GaRhHfMg (space group F-43m, cubic) / SevenNet-l3i5 (machine-learned potential) / formation energy per atom: -0.5 eV atom⁻¹
FePd3Al4 (space group P4/mmm) / DFT-r2SCAN / formation energy per atom: -0.7 eV atom⁻¹
TiSi3O8 (space group Pmmm, orthorhombic) / MS-B86bl / formation energy per atom: -2.6 eV atom⁻¹
ZnGeSe2 (space group R3m) / rev-vdW-DF2 / formation energy per atom: -0.4 eV atom⁻¹
Pt3Cu2Ge (space group Cmmm) / DFT-PBEsol / formation energy per atom: -0.3 eV atom⁻¹
InSb3Se2Te4 (space group R3m, rhombohedral) / rVV10 / formation energy per atom: -0.2 eV atom⁻¹
Mg5CaSe6 (space group C2/m, monoclinic) / SevenNet-l3i5+D3(BJ) (machine-learned potential) / formation energy per atom: -1.4 eV atom⁻¹
TaZnGe2 (space group P4/mmm) / DFT-PBEsol / formation energy per atom: 0.1 eV atom⁻¹